First-principles data

Calculations on an O atom (neighbours Ga at 1.77 Å (which has 4 O), Ga at 1.86 Å (4 O), In at 2.10 Å (5 O); 3.3 Å from the defect) at an O vacancy (charge +2; the missing O was bonded to 1 In and 2 Ga; nearest metals Ga at 2.1 Å, In at 2.2 Å, Ga at 2.4 Å, Zn at 3.0 Å and Ga at 3.0 Å) in melt-quenched amorphous InGaZnO4 (quench rate 270 K/ps) with LAK ΔSCF on r2SCAN geometries (remark: not checked against measurements; a learned potential made the glass; includes a lasting rearrangement of the glass; without the cell's charged background, about 0.2 eV higher per unit of positive charge) yield an O 1s BE shift vs. mean O BE of the defect-free film of 1.19 eV.